First-principles data

(111) CrIr3 surface in Pm-3m, CrIr3-terminated, with CrIr3 beneath | DFT-r2SCAN | tensile surface stress averaged over directions 2.4 N/m